NiCr$_2$ReO$_6$ in R$\bar{3}$, No. 148 by r²SCAN+U -> incompressibility 139 GPa